Simulation summary

AuNi2Sc8 (space group C2/m) by DFT (r2SCAN) => resistivity–mean free path product along the worst axis 68.0 ×10⁻¹⁶ Ω m²
Mg5MoRh6 (space group Immm) by DFT (r2SCAN) => resistivity–mean free path product along the worst axis 21.1 ×10⁻¹⁶ Ω m²